First-principles data

| crystal | case | functional | remark | magnitude of the ²H quadrupole coupling constant C_Q (e²qQ/h), mean of 7 sites bonded to 1 In and 1 Zn [MHz] | magnitude of the ²H quadrupole coupling constant C_Q (e²qQ/h), mean of 3 sites bonded to 1 In and 2 Zn [MHz] | ²H NQCC magnitude abs(C_Q), averaged over the 3 sites where it is bonded to 2 Zn [MHz] |
|---|---|---|---|---|---|---|
| amorphous InGaZnO4 (cooled at 3 K/ps) | H on metal at an O vacancy holding one H (charge -1; with two electrons trapped on metals) | HSE06 on r2SCAN geometries | such values missed their lab check, which had only other elements; a learned potential made the glass; some sites may ionize in a larger cell; some sites include a lasting rearrangement of the glass; most sites are probably less stable than at charge +1 | 0.053 | 0.050 | 0.060 |